compound, symmetry, system, observed, theory, remark, ionisation energy [eV]
silver aluminum sulfide (AgAlS2), "Pna2_1, #33", "(010) surface plane, 15.7 Å film", -, DFT (PBEsol), -, 6.12
PbCa2Br6 (10-11) surface, "P-31m, #162", 9.0 Å film, -, HSE12, -, 7.79
SnSi4C (100) surface, "Imm2, #44", 3.6 Å film, -, DFT-LDA, -, 5.06
SnLiCsCl6 (11-20) surface, "P312, #149", 6.5 Å film, -, r2SCAN meta-GGA, -, 7.65
WSTe, -, atomically thin sheet, -, r2SCAN meta-GGA, -, 5.13
TiCdTeO6 (11-20) surface, "P312, #149", 10.3 Å film, -, r2SCAN+D3(BJ)-ATM, -, 7.79
ZnAg2CaF8 (010) surface, "C2/m, #12", 6.9 Å film, -, DFT-LDA, -, 8.04
GeP, R3m, "sheet, 1 layer", -, r2SCAN meta-GGA, -, 6.01
AlHg2KS4 (010) surface, "I222, #23", 11.2 Å film, -, DFT (PBEsol), -, 6.26
strontium hexafluorotitanate (SrTiF6), "R-3m, #166", "(11-20) surface plane, 14.3 Å film", -, DFT-LDA, -, 9.42
MgCd4Se5, -, "(010) film, about 9 Å thick ({110} on the underlying cubic axes), with Te for the outermost Se", -, GAM, -, 5.20
hafnium monosulfide (HfS), "I4_1md, #109", "(100) surface plane, 11.8 Å film", -, r2SCAN meta-GGA, -, 4.24
Cd3S2Se (010) surface, "Cc, #9", 7.3 Å film, -, BLYP+D3, -, 5.57
lithium zirconate (Li2ZrO3), "Cmmm, #65", "(010) surface plane, 14.2 Å film", -, vdW-DF-cx, -, 5.92
GdF3, Pnma, "(010) surface, 7.0 Å film", -, r2SCAN meta-GGA, -, 9.28
scandium oxybromide (ScOBr), "Pmmn, #59", "atomically thin sheet, 2 layers", -, rVV10, -, 7.29
KCrO2, P63/mmc, "(11-20) surface, 4.6 Å film", -, HSEsol, not the ground state, 3.06
Cu2HgGeS2Te2, Fmm2, "(110) surface, 14.5 Å film", -, DFT-LDA, "doubtful: the cells may differ in a second way, such as a distortion that only some of them made, so their differences needn't come from the stated change", 5.25
NiAs-type barium oxide (10-10) surface, -, 6.5 Å film, BaO (Fm-3m): ionisation energy = 5 eV (photoemission threshold), HSE06 hybrid DFT, -, 2.62
AlGa3N4 (11-20) surface, "R3m, #160", 7.9 Å film, -, optB88-vdW, -, 5.75
Ag3RbSe2 (110) surface, "C2/m, #12", 8.3 Å film, -, r2SCAN meta-GGA, -, 4.31
MgH2OCl2 (001) surface, "Pnma, #62", 5.6 Å film, -, PBEsol+D3(BJ), -, 5.70
ZrTeSe4, C2/m, "sheet, 2 layers", -, r2SCAN+D3(BJ), -, 5.71
Mo2WS5Te, -, "neutral sulfur vacancy defect (site 2 of 5) in a sheet, 27-atom cell", -, r2SCAN meta-GGA, doubtful, 5.06
Na2KCsTe2 (10-10) surface, "P-3m1, #164", 13.9 Å film, -, HSE06 hybrid DFT, -, 4.46
GaCsP (100) surface, "Immm, #71", 3.8 Å film, -, r2SCAN+D3(BJ)-ATM+SOC, -, 3.71
Al2B3P4As (11-20) surface, "R3m, #160", 5.2 Å film, -, r2SCAN+D4, "doubtful: the cells may differ in a second way, such as a distortion that only some of them made, so their differences needn't come from the stated change", 5.14
Al4PAsSb2 (010) surface, "Cm, #8", 6.2 Å film, -, r2SCAN meta-GGA, -, 5.43
Ba5SSe4, Immm, "(100) surface, 6.9 Å film", -, HISS, -, 4.23
RbCl2 (100) surface, "I4/mmm, #139", 4.5 Å film, -, r2SCAN meta-GGA, -, 6.60
Al2Ga2NP3 (11-20) surface, "R3m, #160", 5.5 Å film, -, HSE06 hybrid DFT, -, 5.88
tin(II) bromide (SnBr2), "P6_3/m, #176", "(10-11) surface plane, 8.1 Å film", -, HSE12s, -, 6.75